First-principles data

formula  case  theory  result
product complex of the gas-phase abstraction MoHCp(CO)3 + O → MoCp(CO)3 + OH  2S+1 = 3  ωB97X-D3(BJ)  r_Mo–H (bond cleaved in the reaction) 2.60 Å; Mayer bond order (MBO) of the Mo–H bond cleaved during the reaction 0.04; O–H distance (bond formed in the reaction) 0.96 Å; Mayer bond order of the O–H bond formed in the reaction 0.96
gas-phase proton-transfer reaction MoH2Cl3 + H2 → MoH3Cl2 + HCl  -  ωB97X-D3(BJ)  Mo–H internuclear separation for the new bond in the first-listed product 1.65 Å; MBO(Mo–H) for the new bond in the first product 0.95; Hirshfeld partial charge on the Mo atom of the first product 0.53 e; H-Cl bond length in the second product (bond formed by the reaction) 1.28 Å; second-product Mayer bond order for the newly created H–Cl bond 0.99
reactant complex of the gas-phase reaction Mo(cyclo[CH2CHCHCHCHCHCH])(CO)2 + Si(OH)(NH2)3 → MoH(cyclo[CH2CHCHCHCHCHCH])(OSi(NH2)3)(CO)2  singlet; second reactant: a molecular model of a silanol on nitride; surface modeled: silicon nitride  ωB97X-D3(BJ)  Mo–H distance (bond formed in the reaction) 3.66 Å; Mayer bond order of the Mo–H bond formed in the reaction 0.00; Mo–O distance (bond formed in the reaction) 3.91 Å
transition state of the gas-phase ligand exchange MoHCp(CO)3 + AlCl3 → MoCpCl(CO)3 + AlHCl2  reaction path with 2S+1 = 1  ωB97X-D3(BJ)  d(Mo–H) of the breaking bond 2.50 Å; MBO of the breaking Mo–H bond 0.18; d(Al–Cl) of the breaking bond 2.20 Å; MBO of the breaking Al–Cl bond 0.79; length of the forming Mo–Cl bond 2.90 Å; BO_Mayer(Mo–Cl) of the forming bond 0.35
the gas-phase ligand exchange MoH(O)2I + SiH4 → MoH2(O)2 + SiH3I  -  ωB97X-D3(BJ)  Mo–H internuclear separation for the new bond in the first-listed product 1.72 Å; MBO(Mo–H) for the new bond in the first product 0.94; Hirshfeld partial charge on the Mo atom of the first product 0.86 e; Si-I bond length in the second product (bond formed by the reaction) 2.42 Å; second-product Mayer bond order for the newly created Si–I bond 1.14; Si Hirshfeld charge (product 2) 0.28 e